formula	case	method	remark	result
amorphous ternary oxide containing indium and zinc in a mole ratio of 1 to 2	O atom (bonded to 1 In and 3 Zn; 2.97 Å from the defect) at an O vacancy (charge +2; the missing O was bonded to 1 In and 3 Zn; nearest metals In at 2.3 Å, Zn at 2.4 Å, Zn at 2.5 Å, Zn at 2.7 Å and Zn at 3.3 Å)	r2SCAN	not checked against measurements; a learned potential made the glass; without the cell's charged background, about 0.2 eV higher per unit of positive charge; with the core hole its sign may differ	initial-state chemical shift of the O 1s binding energy from its mean in the defect-free film 0.23 eV; ΔEB(O 1s, initial state) with respect to the same site in the defect-free cell 0.01 eV
amorphous InGaZnO4	O atom (bonded to 1 In, 1 Ga and 1 Zn; 2.93 Å from the defect) at interstitial H (charge -1; as a hydroxyl; nearest metals Zn at 2.6 Å, Zn at 2.7 Å, In at 2.7 Å, Ga at 3.1 Å and Ga at 3.3 Å)	r2SCAN	not checked against measurements; a learned potential made the glass; metals trap two of the electrons, and in HSE06 such forms are almost never as stable as charge +1; includes a lasting rearrangement of the glass; without the cell's charged background, about 0.2 eV higher per unit of positive charge; with the core hole its sign may differ	initial-state chemical shift of the O 1s binding energy from its mean in the defect-free film -0.08 eV; ΔEB(O 1s, initial state) with respect to the same site in the defect-free cell -0.01 eV
amorphous ternary oxide containing indium and zinc in a mole ratio of 1 to 1	O atom (bonded to 4 In; 2.85 Å from the defect) at interstitial H (charge +1; as a hydroxyl; nearest metals In at 2.3 Å, Zn at 2.5 Å, In at 2.6 Å, In at 2.6 Å and In at 2.9 Å)	r2SCAN	not checked against measurements; a learned potential made the glass; without the cell's charged background, about 0.2 eV higher per unit of positive charge; with the core hole its sign may differ	initial-state chemical shift of the O 1s binding energy from its mean in the defect-free film 0.18 eV; ΔEB(O 1s, initial state) with respect to the same site in the defect-free cell 0.03 eV
amorphous mixed oxide of indium, gallium and zinc in the atomic proportions 5:1:6	O atom (bonded to 2 In and 2 Zn; to 2 In and 1 Zn without the defect; 3.43 Å from the defect) at interstitial H (charge -1; as a hydroxyl; nearest metals Zn at 2.1 Å, In at 2.4 Å, Zn at 2.5 Å, Zn at 2.6 Å and Zn at 2.9 Å)	r2SCAN	not checked against measurements; a learned potential made the glass; the structure isn't a minimum in HSE06; it may ionize in a larger cell; metals trap two of the electrons, and in HSE06 such forms are almost never as stable as charge +1; includes a lasting rearrangement of the glass; without the cell's charged background, about 0.2 eV higher per unit of positive charge; with the core hole its sign may differ	initial-state chemical shift of the O 1s binding energy from its mean in the defect-free film -0.28 eV; ΔEB(O 1s, initial state) with respect to the same site in the defect-free cell -0.20 eV
amorphous ternary oxide containing indium and zinc in a mole ratio of 1 to 3	O atom (bonded to 2 In and 2 Zn; 3.15 Å from the defect) at interstitial H (charge -1; as H on metal; nearest metals Zn at 1.7 Å, Zn at 1.7 Å, In at 2.6 Å, Zn at 2.8 Å and Zn at 3.0 Å)	r2SCAN	not checked against measurements; a learned potential made the glass; usually not the lowest form at this charge; includes a lasting rearrangement of the glass; without the cell's charged background, about 0.2 eV higher per unit of positive charge; with the core hole its sign may differ	initial-state chemical shift of the O 1s binding energy from its mean in the defect-free film -0.24 eV; ΔEB(O 1s, initial state) with respect to the same site in the defect-free cell 0.05 eV
amorphous In-Ga-Zn oxide (In:Ga:Zn = 5:1:3)	O atom (bonded to 1 In and 2 Zn; to 1 In and 3 Zn without the defect; 3.13 Å from the defect) at interstitial H (charge -1; as H on metal; nearest metals Zn at 1.7 Å, In at 2.0 Å, In at 3.0 Å, Zn at 3.1 Å and In at 3.5 Å)	r2SCAN	not checked against measurements; a learned potential made the glass; usually not the lowest form at this charge; without the cell's charged background, about 0.2 eV higher per unit of positive charge; with the core hole its sign may differ	initial-state chemical shift of the O 1s binding energy from its mean in the defect-free film -0.36 eV; ΔEB(O 1s, initial state) with respect to the same site in the defect-free cell -0.47 eV
amorphous form of In2O3	O atom (neighbours In at 2.07 Å (which has 5 O), In at 2.23 Å (5 O), In at 2.23 Å (5 O), In at 2.45 Å (6 O); 2.59 Å from the defect) at interstitial H (charge -1; as H on metal; nearest metals In at 1.8 Å, In at 1.9 Å, In at 2.8 Å, In at 2.9 Å and In at 3.5 Å)	r2SCAN	not checked against measurements; a learned potential made the glass; usually not the lowest form at this charge; without the cell's charged background, about 0.2 eV higher per unit of positive charge; with the core hole its sign may differ	initial-state chemical shift of the O 1s binding energy from its mean in the defect-free film -0.21 eV; ΔEB(O 1s, initial state) with respect to the same site in the defect-free cell -0.65 eV
amorphous mixed oxide of indium, gallium and zinc in the atomic proportions 4:1:1	O atom (bonded to 2 In and 2 Ga; 2.84 Å from the defect) at an O vacancy holding one H (charge +1; as H on metal; the missing O was bonded to 2 In and 2 Ga; nearest metals Ga at 1.8 Å, Ga at 2.0 Å, In at 2.3 Å, In at 2.4 Å and Ga at 3.4 Å)	r2SCAN	not checked against measurements; a learned potential made the glass; without the cell's charged background, about 0.2 eV higher per unit of positive charge; with the core hole its sign may differ	initial-state chemical shift of the O 1s binding energy from its mean in the defect-free film 0.78 eV; ΔEB(O 1s, initial state) with respect to the same site in the defect-free cell 0.08 eV
amorphous In-Zn oxide (In:Zn = 2:1)	O atom (bonded to 2 In and 2 Zn; 3.36 Å from the defect) at interstitial H (charge +1; as a hydroxyl; nearest metals Zn at 2.4 Å, In at 2.7 Å, In at 2.7 Å, Zn at 2.8 Å and In at 2.9 Å)	r2SCAN	not checked against measurements; a learned potential made the glass; includes a lasting rearrangement of the glass; without the cell's charged background, about 0.2 eV higher per unit of positive charge; with the core hole its sign may differ	initial-state chemical shift of the O 1s binding energy from its mean in the defect-free film 0.23 eV; ΔEB(O 1s, initial state) with respect to the same site in the defect-free cell -0.09 eV
amorphous In-Ga-Zn oxide (In:Ga:Zn = 1:1:2)	O atom (neighbours Ga at 1.84 Å (which has 4 O), Ga at 1.89 Å (5 O), Zn at 1.92 Å (5 O)), defect-free, quenched sample 2	r2SCAN	not checked against measurements; a learned potential made the glass	initial-state chemical shift of the O 1s binding energy from its mean in the defect-free film -0.16 eV
amorphous mixed oxide of indium, gallium and zinc in the atomic proportions 2:1:2	O atom (bonded to 1 In and 2 Ga; to 2 In and 2 Ga without the defect; 3.04 Å from the defect) at an O vacancy (charge 0; the missing O was bonded to 1 In, 1 Ga and 2 Zn; nearest metals Zn at 1.6 Å, Ga at 1.8 Å, Zn at 1.8 Å, In at 2.9 Å and Zn at 3.4 Å)	r2SCAN	not checked against measurements; a learned potential made the glass; with the core hole its sign may differ	initial-state chemical shift of the O 1s binding energy from its mean in the defect-free film 0.09 eV; ΔEB(O 1s, initial state) with respect to the same site in the defect-free cell 0.18 eV
amorphous form of Ga2O3	O atom (bonded to 3 Ga; 2.90 Å from the defect) at an O vacancy holding one H (charge +1; as H on metal; the missing O was bonded to 3 Ga; nearest metals Ga at 1.7 Å, Ga at 1.9 Å, Ga at 2.1 Å, Ga at 3.3 Å and Ga at 3.4 Å)	r2SCAN	not checked against measurements; a learned potential made the glass; without the cell's charged background, about 0.2 eV higher per unit of positive charge; with the core hole its sign may differ	initial-state chemical shift of the O 1s binding energy from its mean in the defect-free film 0.12 eV; ΔEB(O 1s, initial state) with respect to the same site in the defect-free cell 0.04 eV
amorphous mixed oxide of indium, gallium and zinc in the atomic proportions 3:1:2	O atom (bonded to 1 In, 2 Ga and 1 Zn; 3.42 Å from the defect) at an O vacancy holding two H (charge 0; as two H on metals; the missing O was bonded to 2 In and 1 Ga; nearest metals In at 1.8 Å, Ga at 2.1 Å, In at 2.4 Å, Ga at 3.1 Å and Zn at 3.4 Å)	r2SCAN	not checked against measurements; a learned potential made the glass; includes a lasting rearrangement of the glass; with the core hole its sign may differ	initial-state chemical shift of the O 1s binding energy from its mean in the defect-free film 0.28 eV; ΔEB(O 1s, initial state) with respect to the same site in the defect-free cell -0.33 eV
amorphous ternary oxide containing gallium and zinc in a mole ratio of 5 to 1	O atom (neighbours Ga at 1.86 Å (which has 5 O), Ga at 1.89 Å (5 O), Zn at 1.98 Å (5 O); 3.01 Å from the defect) at interstitial H (charge -1; as H on metal; nearest metals Ga at 1.6 Å, Ga at 2.4 Å, Ga at 2.9 Å, Ga at 3.0 Å and Zn at 3.1 Å)	r2SCAN	not checked against measurements; a learned potential made the glass; usually not the lowest form at this charge; without the cell's charged background, about 0.2 eV higher per unit of positive charge; with the core hole its sign may differ	initial-state chemical shift of the O 1s binding energy from its mean in the defect-free film -0.53 eV; ΔEB(O 1s, initial state) with respect to the same site in the defect-free cell -0.63 eV
amorphous mixed oxide of indium, gallium and zinc in the atomic proportions 4:2:3	O atom (bonded to 2 In, 1 Ga and 1 Zn; 3.19 Å from the defect) at an O vacancy (charge 0; the missing O was bonded to 2 In, 1 Ga and 1 Zn; nearest metals In at 1.7 Å, Zn at 1.9 Å, In at 2.5 Å, Ga at 2.6 Å and Zn at 3.5 Å)	r2SCAN	not checked against measurements; a learned potential made the glass; it may ionize in a larger cell; with the core hole its sign may differ	initial-state chemical shift of the O 1s binding energy from its mean in the defect-free film 0.34 eV; ΔEB(O 1s, initial state) with respect to the same site in the defect-free cell 0.09 eV
amorphous In-Ga-Zn oxide (In:Ga:Zn = 2:2:1)	O atom (bonded to 1 Ga and 2 Zn; 3.09 Å from the defect) at interstitial H (charge -1; as H on metal; nearest metals Zn at 1.6 Å, In at 1.9 Å, In at 3.0 Å, Zn at 3.3 Å and Zn at 3.3 Å)	r2SCAN	not checked against measurements; a learned potential made the glass; usually not the lowest form at this charge; includes a lasting rearrangement of the glass; without the cell's charged background, about 0.2 eV higher per unit of positive charge; with the core hole its sign may differ	initial-state chemical shift of the O 1s binding energy from its mean in the defect-free film -0.25 eV; ΔEB(O 1s, initial state) with respect to the same site in the defect-free cell -0.07 eV
amorphous In-Ga oxide (In:Ga = 1:2)	O atom (bonded to 1 In and 2 Ga; 4.00 Å from the defect) at an O vacancy holding one H (charge -1; as H on metal; the missing O was bonded to 4 Ga; nearest metals Ga at 1.7 Å, Ga at 2.0 Å, Ga at 2.2 Å, Ga at 2.2 Å and Ga at 3.3 Å)	r2SCAN	not checked against measurements; a learned potential made the glass; it may ionize in a larger cell; metals trap two of the electrons, and in HSE06 such forms are almost never as stable as charge +1; without the cell's charged background, about 0.2 eV higher per unit of positive charge; with the core hole its sign may differ	initial-state chemical shift of the O 1s binding energy from its mean in the defect-free film -0.22 eV; ΔEB(O 1s, initial state) with respect to the same site in the defect-free cell -0.02 eV
amorphous In-Ga-Zn oxide (In:Ga:Zn = 1:1:4)	O atom (bonded to 1 Ga and 3 Zn; 3.25 Å from the defect) at an O vacancy holding one H (charge +1; as H on metal; the missing O was bonded to 1 In, 1 Ga and 2 Zn; nearest metals Ga at 1.9 Å, Zn at 2.0 Å, In at 2.5 Å, Zn at 2.6 Å and Zn at 3.3 Å)	r2SCAN	not checked against measurements; a learned potential made the glass; without the cell's charged background, about 0.2 eV higher per unit of positive charge; with the core hole its sign may differ	initial-state chemical shift of the O 1s binding energy from its mean in the defect-free film 0.56 eV; ΔEB(O 1s, initial state) with respect to the same site in the defect-free cell 0.08 eV
amorphous mixed oxide of indium, gallium and zinc in the atomic proportions 10:1:1	O atom (bonded to 3 In and 1 Zn; to 2 In and 1 Zn without the defect; 3.26 Å from the defect) at an O vacancy holding two H (charge 0; as two H on metals; the missing O was bonded to 3 In and 1 Zn; nearest metals In at 2.1 Å, In at 2.2 Å, Zn at 2.3 Å, In at 3.1 Å and In at 3.2 Å)	r2SCAN	not checked against measurements; a learned potential made the glass; with the core hole its sign may differ	initial-state chemical shift of the O 1s binding energy from its mean in the defect-free film -0.56 eV; ΔEB(O 1s, initial state) with respect to the same site in the defect-free cell -0.04 eV
amorphous ternary oxide containing indium and gallium in a mole ratio of 1 to 5	O atom (bonded to 1 In and 3 Ga; 3.40 Å from the defect) at interstitial H (charge -1; as H on metal; nearest metals Ga at 1.7 Å, In at 2.0 Å, Ga at 3.1 Å, Ga at 3.2 Å and Ga at 3.2 Å)	r2SCAN	not checked against measurements; a learned potential made the glass; usually not the lowest form at this charge; includes a lasting rearrangement of the glass; without the cell's charged background, about 0.2 eV higher per unit of positive charge; with the core hole its sign may differ	initial-state chemical shift of the O 1s binding energy from its mean in the defect-free film -0.69 eV; ΔEB(O 1s, initial state) with respect to the same site in the defect-free cell -0.34 eV
amorphous ternary oxide containing gallium and zinc in a mole ratio of 1 to 1	O atom (bonded to 2 Ga and 1 Zn; 3.66 Å from the defect) at interstitial H (charge -1; as H on metal; nearest metals Ga at 1.6 Å, Zn at 2.4 Å, Ga at 3.0 Å, Ga at 3.2 Å and Zn at 3.3 Å)	r2SCAN	not checked against measurements; a learned potential made the glass; usually not the lowest form at this charge; without the cell's charged background, about 0.2 eV higher per unit of positive charge; with the core hole its sign may differ	initial-state chemical shift of the O 1s binding energy from its mean in the defect-free film 0.32 eV; ΔEB(O 1s, initial state) with respect to the same site in the defect-free cell 0.04 eV
amorphous mixed oxide of indium, gallium and zinc in the atomic proportions 1:3:2	O atom (bonded to 1 In and 2 Ga; 3.97 Å from the defect) at an O vacancy holding two H (charge +2; as one H on metal and a hydroxyl; the missing O was bonded to 1 Ga and 3 Zn; nearest metals Ga at 1.7 Å, Zn at 2.1 Å, Zn at 2.2 Å, Zn at 2.7 Å and Ga at 3.0 Å)	r2SCAN	not checked against measurements; a learned potential made the glass; includes a lasting rearrangement of the glass; without the cell's charged background, about 0.2 eV higher per unit of positive charge; with the core hole its sign may differ	initial-state chemical shift of the O 1s binding energy from its mean in the defect-free film 0.02 eV; ΔEB(O 1s, initial state) with respect to the same site in the defect-free cell 0.01 eV
amorphous In-Ga oxide (In:Ga = 1:1)	O atom (bonded to 2 In and 1 Ga; 3.78 Å from the defect) at an O vacancy holding two H (charge 0; as two H on metals; the missing O was bonded to 2 In and 1 Ga; nearest metals Ga at 1.9 Å, In at 2.1 Å, In at 2.2 Å, Ga at 3.6 Å and In at 3.7 Å)	r2SCAN	not checked against measurements; a learned potential made the glass; with the core hole its sign may differ	initial-state chemical shift of the O 1s binding energy from its mean in the defect-free film -0.16 eV; ΔEB(O 1s, initial state) with respect to the same site in the defect-free cell 0.13 eV
amorphous mixed oxide of indium, gallium and zinc in the atomic proportions 2:1:1	O atom (bonded to 2 In and 1 Ga; 2.55 Å from the defect) at interstitial H (charge -1; as H on metal; nearest metals Zn at 1.7 Å, In at 2.0 Å, Ga at 2.7 Å, In at 3.2 Å and In at 3.3 Å)	r2SCAN	not checked against measurements; a learned potential made the glass; usually not the lowest form at this charge; without the cell's charged background, about 0.2 eV higher per unit of positive charge; with the core hole its sign may differ	initial-state chemical shift of the O 1s binding energy from its mean in the defect-free film -0.30 eV; ΔEB(O 1s, initial state) with respect to the same site in the defect-free cell -0.08 eV